Calculated properties

- CH₂C(C)CCCH(ads) → CH₂C(C)C(ads) + CHC(ads) on Ru(10-15): optB88-vdW//rev-vdW-DF2 (remark: the same calculation in rev-vdW-DF2 missed its lab check) activation barrier from the adsorbed reactant 1.07 eV
- Al(C₂H₅)₃F(ads) → Al(C₂H₅)₃(ads) + F(ads) on Al-terminated RuAl(100): rev-vdW-DF2 (remark: this method missed its lab check; only an estimate, as no saddle converged) activation barrier from the adsorbed reactant 0.46 eV
- the reaction CHC(CF3)O* → CC(CF3)O* + H* on Rh(211): rev-vdW-DF2 (remark: this method missed its lab check) activation barrier from the adsorbed reactant 0.09 eV
- surface reaction SiBr₂(a) → SiBr(a) + Br(a) on the Si termination of TiSi(210) (unit cell axes b < c < a): rev-vdW-DF2 (remark: this method missed its lab check) activation barrier from the adsorbed reactant 0.13 eV, energy of the transition state relative to the gas-phase reactant -2.58 eV
- the reaction IrO(hfac)* → Ir(hfac)* + O* on Ir(111), hfac: hexafluoroacetylacetonate: rev-vdW-DF2 (remark: this method missed its lab check) activation barrier from the adsorbed reactant 0.68 eV
- splitting of surface-bound SiH₄ into adsorbed SiH₃ and one hydrogen adatom on the silicon-terminated (112) face of tetragonal MoSi₂ precovered with 14.5 fluorine atoms per square nanometer, surface cell area 1.24 nm²: optB88-vdW//rev-vdW-DF2 (remark: the same calculation in rev-vdW-DF2 missed its lab check on clean surfaces' barriers; the surface itself rearranges; the layer has a lower arrangement that the search missed; the barrier may be too high, as the path starts above the reactants' lowest state; the saddle has no imaginary mode on a rigid slab; the layer rearranges into a higher form than its reference, and a lower one may exist; may include a further rebuilding of the surface) activation barrier from the adsorbed reactant 1.35 eV
- SiH₃Br(ads) → SiH₃(ads) + Br(ads) on Si-terminated Mo₅Si₃(110): r²SCAN+rVV10//rev-vdW-DF2 (remark: the same calculation in rev-vdW-DF2 missed its lab check; the barrier may be too low, as DFT didn't follow the whole path; it probably has a faster way to split) activation barrier from the adsorbed reactant 0.65 eV, energy of the transition state relative to the gas-phase reactant -0.83 eV
- the reaction SiBr2* → SiBr* + Br* on Si-terminated C54-TiSi2(111) precovered with 17.6 Si per nm², 1.36 nm² cell: optB88-vdW//rev-vdW-DF2 (remark: the same calculation in rev-vdW-DF2 missed its lab check on clean surfaces' barriers; the surface itself rearranges; the layer rearranges into a lower form than its reference; the layer has a lower arrangement that the search missed; the barrier may be far too high, as the path may not begin at the reactant's lowest pose; the search may have missed a lower arrangement of the layer) activation barrier from the adsorbed reactant 0.69 eV, reverse activation barrier from the separately adsorbed products 1.19 eV
- breakdown of CH₃CH already adsorbed on Ni/Si-terminated NiSi(111) into CH₃* and CH*: optB88-vdW//rev-vdW-DF2 (remark: the same calculation in rev-vdW-DF2 missed its lab check) activation barrier from the adsorbed reactant 1.99 eV
- NH₃(ads) → NH₂(ads) + H(ads) on Mo(110) at a Cl precoverage of 5.3 nm⁻², surface cell area 1.12 nm²: RPBE//rev-vdW-DF2 (remark: the layer rearranges into a higher form than its reference, and a lower one may exist) activation barrier from the adsorbed reactant 1.09 eV, reverse activation barrier from the separately adsorbed products 1.51 eV, energy of the transition state less that on the clean surface, both relative to the gas 0.51 eV
- the reaction SiH2* → SiH* + H* on Si-terminated NiSi2(111): rev-vdW-DF2 (remark: this method missed its lab check) activation barrier from the adsorbed reactant 0.39 eV
- dissociation of adsorbed PO into adsorbed O and P on Si-terminated Mo₃Si(110): r²SCAN+rVV10//rev-vdW-DF2 (remark: the same calculation in rev-vdW-DF2 missed its lab check; the saddle has no imaginary mode on a rigid slab) activation barrier from the adsorbed reactant 0.17 eV
- the reaction CH3OH* → CH3* + OH* on Al/Sc-terminated Al3Sc(111): RPBE//rev-vdW-DF2 activation barrier from the adsorbed reactant 1.19 eV, energy of the transition state relative to the gas-phase reactant 0.78 eV
- the reaction Al(N(CH3)2)(acac)* → Al(N(CH3)2)* + acac* on Al-terminated θ-CuAl2(001), acac: acetylacetonate: RPBE//rev-vdW-DF2 (remark: DFT didn't follow the whole path) activation barrier from the adsorbed reactant 1.21 eV
- Al(CH₃)Cl₂(ads) → Al(CH₃)Cl(ads) + Cl(ads) on Al-terminated Al₃Ta(110): RPBE//rev-vdW-DF2 activation barrier from the adsorbed reactant 0.40 eV, energy of the transition state relative to the gas-phase reactant -0.75 eV
- the reaction EtCpH* → (EtCp)* + H* on Si-terminated IrSi(011) (axes b < a < c), EtCpH: 1-ethylcyclopentadiene: r²SCAN+rVV10//rev-vdW-DF2 (remark: the same calculation in rev-vdW-DF2 missed its lab check) activation barrier from the adsorbed reactant 0.72 eV, energy of the transition state relative to the gas-phase reactant -1.66 eV